Calculated properties

Crystal; Symmetry; System; Theory; Result
rhombohedral barium bismuth oxide; -; P_O, 1 out of 18; HSE06; substitution energy 4.99 eV
Y4PSe2S; P2/m; Cl substituting for S, 1 in 4; r2SCAN; density of states within about 0.4 eV of the Fermi level 0.379 states/eV per atom
Hf2Zr5TiC4N4; C2/m, no. 12; -; r2SCAN; "mean distance from Ti to its 6 nearest neighbours 2.226 Å; mean distance from Zr to its 6 nearest neighbours 2.306 Å"
Nb8Ir; I4/mmm, no. 139; -; PET-OMAD-S (machine-learned potential); volume 17.1 Å³ per atom
(1 1 0)-oriented TiMnRuAl surface; F-43m, no. 216; slab thickness = 6.3 Å; PBEsol; "mean distance to the nearest neighbour 2.498 Å; distance between the film's outermost nuclei 4.378 Å; shortest distance between two atoms 2.417 Å"
(1 1 0)-oriented Sc2AsSb surface; P4/mmm, no. 123; slab thickness = 14.0 Å; r2SCAN; "mean distance to the nearest neighbour 2.781 Å; distance between the film's outermost nuclei 11.99 Å; shortest distance between two atoms 2.651 Å"
Zr8Zn7Cu; Cmmm, no. 65; middle pair; CHGNet 0.3.0 (machine-learned potential); interaction energy of the pair (negative for attraction) 0.017 eV
ScIn2N3; Immm, no. 71; neutral Sc_In, 30-atom simulation cell; r2SCAN; "mean outward shift of the defect site's first shell of neighbours -0.042 Å; largest shift of a host atom 0.065 Å"